formula; symmetry; case; functional; remark; result
LiMgAu8Zn2Ga4; I4/mmm, #139; -; DFT-PBEsol; -; density of states within about 0.4 eV of the Fermi level 0.253 states/eV per atom
La2IrO5; I4/m, #87; -1.6% biaxial strain in the (100) plane; optB88-vdW; -; density of states within about 0.4 eV of the Fermi level 0.581 states/eV per atom
Li2HgSiS2Se2; Fmm2, #42; -; DFT (LDA); -; volume 20.9 Å³/atom
SiGe; Cm; on the lattice of SiSn; SCAN; doubtful: the gap is so narrow that the bands may be crossed or inverted; calculated smallest direct gap 0.193 eV